DFT results

ordered Ga$_{0.5}$Al$_{1.5}$O$_{3}$ (R3)
functional: DFT-PBE
atomic volume: 9.1 Å3/atom

Si$_{4}$GeC$_{3}$ (P-43m), uniaxial [111] strain of +1%
functional: DFT-PBE
atomic volume: 13.0 Å3/atom